{"formula": "K4NbO12Ta3", "sg": "#229", "xc": "PBEsol", "Poisson's ratio (Hill average)": 0.239, "longitudinal speed of sound in a polycrystal [km/s]": 7.556, "transverse speed of sound in a polycrystal [km/s]": 4.427, "elastic Debye temperature [K]": 627.0}
{"formula": "GaNbO4", "sg": "#216", "xc": "WC", "Poisson's ratio (Hill average)": 0.417, "longitudinal speed of sound in a polycrystal [km/s]": 6.607, "transverse speed of sound in a polycrystal [km/s]": 2.495, "elastic Debye temperature [K]": 286.6}
{"formula": "BaF6Zr", "sg": "#225", "xc": "PBEsol", "Poisson's ratio (Hill average)": 0.347}
{"formula": "BInTi3", "sg": "#221", "xc": "PBEsol", "Poisson's ratio (Hill average)": 0.204, "longitudinal speed of sound in a polycrystal [km/s]": 6.864, "transverse speed of sound in a polycrystal [km/s]": 4.184, "elastic Debye temperature [K]": 549.0}
{"formula": "Al6CuTi", "sg": "#225", "xc": "PBEsol", "Poisson's ratio (Hill average)": 0.263, "longitudinal speed of sound in a polycrystal [km/s]": 7.079, "transverse speed of sound in a polycrystal [km/s]": 4.016, "elastic Debye temperature [K]": 537.9}
{"formula": "F6MgTi", "sg": "#225", "xc": "PBEsol", "Poisson's ratio (Hill average)": 0.284, "longitudinal speed of sound in a polycrystal [km/s]": 7.172, "transverse speed of sound in a polycrystal [km/s]": 3.938, "elastic Debye temperature [K]": 539.3}
{"formula": "Ti3Zn", "sg": "Pm-3n", "xc": "PBEsol", "Poisson's ratio (Hill average)": 0.258, "longitudinal speed of sound in a polycrystal [km/s]": 6.235, "transverse speed of sound in a polycrystal [km/s]": 3.562, "elastic Debye temperature [K]": 472.8}
{"formula": "vacancy-ordered double perovskite Br6Cs2Te", "xc": "PBEsol", "Poisson's ratio (Hill average)": 0.265, "longitudinal speed of sound in a polycrystal [km/s]": 2.114, "transverse speed of sound in a polycrystal [km/s]": 1.196, "elastic Debye temperature [K]": 120.2}
{"formula": "La3Ge", "sg": "Pm-3m", "xc": "LDA", "Poisson's ratio (Hill average)": 0.279, "longitudinal speed of sound in a polycrystal [km/s]": 3.543, "transverse speed of sound in a polycrystal [km/s]": 1.961, "elastic Debye temperature [K]": 217.2}
{"formula": "CsKTe", "sg": "#216", "xc": "PBEsol", "Poisson's ratio (Hill average)": 0.343, "longitudinal speed of sound in a polycrystal [km/s]": 2.394, "transverse speed of sound in a polycrystal [km/s]": 1.171, "elastic Debye temperature [K]": 105.8}
{"formula": "Al4YZr", "sg": "#216", "xc": "HSE06", "Poisson's ratio (Hill average)": 0.175, "longitudinal speed of sound in a polycrystal [km/s]": 7.091, "transverse speed of sound in a polycrystal [km/s]": 4.449, "elastic Debye temperature [K]": 548.3}
{"formula": "AlIrW6", "sg": "#200", "xc": "PBEsol", "Poisson's ratio (Hill average)": 0.305, "longitudinal speed of sound in a polycrystal [km/s]": 5.194, "transverse speed of sound in a polycrystal [km/s]": 2.752, "elastic Debye temperature [K]": 368.9}